* the hcp Ru(0001) / 3.5 B atoms per nm² / hcp Ru(0001) junction, listed from the bottom up, close-packed rows parallel: r2SCAN (remark: this method missed its lab check; an idealized interface) W_sep,min 5.25 J/m²
* hcp Ru(0001) / 7.3 N atoms per nm² / CsCl-type NiAl(110) junction, bottom-up layer order, 13:7 surface-cell ratio, up to 1.1% applied strain, close-packed rows parallel: PBEsol (remark: the same calculation in r2SCAN missed its lab check; an idealized interface; the parted faces rebuild; a lower structure may exist) W_sep,min 2.82 J/m²
* Σ19 (532)[-111] symmetric tilt grain boundary in fcc Ir: PBEsol (remark: not checked against measurements) interfacial work of separation 4.86 J/m²
* the Σ31 (651)[-111] symmetric tilt grain boundary in rock-salt TiN: RPBE (remark: not checked against measurements) interfacial work of separation 1.72 J/m²
* the Σ3 (771)/(113)[1-10] asymmetric tilt grain boundary in fcc Al: r2SCAN (remark: not checked against measurements) interfacial work of separation 1.88 J/m²
* the D023 Al3Zr(114) / 7.7 Cl atoms per nm² / D023 Al3Zr(114) junction, listed from the bottom up, close-packed rows parallel, the two leads twinned: PBEsol (remark: the same calculation in r2SCAN missed its lab check; an idealized interface; the parted faces rebuild; a lower structure may exist) W_sep,min 0.49 J/m²
* the Σ57 (445)[1-10] symmetric tilt grain boundary in fcc Cu: RPBE (remark: not checked against measurements; a lower structure may exist; the cut leaves faces that lie above the crystal's plain ones; may depend on the cell's size) interfacial work of separation 2.08 J/m²
* hcp Os (11-23)[1-100] symmetric tilt grain boundary: RPBE (remark: not checked against measurements; the work of separation may be too high; may not be converged) interfacial work of separation 5.22 J/m²